- zinc-blende CdS [F-43m], Al_i defect: r2SCAN nearest-neighbour Al–S distance, charge state +3 2.27 Å